1. Pb3S2Se (#15): PET-OMat-S (machine-learned potential) (remark: without LO-TO splitting) highest optical phonon frequency at Γ 200 cm⁻¹
2. In5P2As3 (#119): r2SCAN meta-GGA (remark: without LO-TO splitting) highest optical phonon frequency at Γ 315 cm⁻¹